Simulation summary

At the r²SCAN+U level, CrVO₄-III shows a ρ of 4.01 g/cm^3 and an E_hull (compound itself excluded from the hull) of -6 meV atom⁻¹.
According to r2SCAN, Fe₈CH [Immm, orthorhombic] has a ρ of 7.44 g/cm^3, an E_hull (compound itself excluded from the hull) of 91 meV atom⁻¹, a cohesive energy of 4.67 eV atom⁻¹ and a density of states at the Fermi energy of 0.35 per eV per atom.
At the r2SCAN level, alpha-Al2O3 [R-3c] shows a ρ of 3.99 g/cm^3 and a cohesive energy of 6.45 eV atom⁻¹. Experiment gives Al2O3 (R-3c) a density of 4 g/cm³ (corundum, ruby) and a cohesive energy of 6.342 eV per atom (hexagonal, 0 K).
According to r2SCAN, LaCoSi₃ [I4mm, tetragonal] has a ρ of 5.60 g/cm^3, a cohesive energy of 5.15 eV atom⁻¹ and a density of states at the Fermi energy of 0.37 per eV per atom.
According to r2SCAN, ThCr₂B₆ [Immm, orthorhombic] has a ρ of 7.84 g/cm^3, an E_hull (compound itself excluded from the hull) of -5 meV atom⁻¹, a cohesive energy of 6.12 eV atom⁻¹ and a density of states at the Fermi energy of 0.29 per eV per atom.
According to r2SCAN, TaOs [P4/mmm, tetragonal] has a ρ of 19.27 g/cm^3, a cohesive energy of 8.34 eV atom⁻¹ and a density of states at the Fermi energy of 0.80 per eV per atom.
According to r²SCAN+rVV10, LuCrSe3 [R3c] has a ρ of 6.68 g/cm^3, an E_hull (compound itself excluded from the hull) of 105 meV atom⁻¹ and a cohesive energy of 4.65 eV atom⁻¹.
At the r2SCAN level, AgInSn2S6 [I41/amd] shows a ρ of 4.68 g/cm^3, an E_hull (compound itself excluded from the hull) of 10 meV atom⁻¹ and a cohesive energy of 3.48 eV atom⁻¹.
At the r²SCAN+U level, Sr₃Mn₂O₆(O₂) [Cm, monoclinic] shows a ρ of 5.17 g/cm^3 and an E_hull (compound itself excluded from the hull) of 56 meV atom⁻¹.
According to r2SCAN, LiTh₂N₃ [R3̄m, rhombohedral] has a ρ of 8.41 g/cm^3, an E_hull (compound itself excluded from the hull) of 90 meV atom⁻¹ and a cohesive energy of 6.13 eV atom⁻¹.
According to r²SCAN+rVV10, vacancy-ordered double perovskite Cs₂PtI₆ has a ρ of 5.58 g/cm^3 and a cohesive energy of 2.79 eV atom⁻¹.
According to r²SCAN+rVV10, Zr2I3Br [P21/m] has a ρ of 5.79 g/cm^3, an E_hull (compound itself excluded from the hull) of 11 meV atom⁻¹ and a cohesive energy of 4.12 eV atom⁻¹.